{"formula": "Hg5S2Se3", "sg": "Cm", "xc": "PBEsol", "formation enthalpy [eV/atom]": -0.19}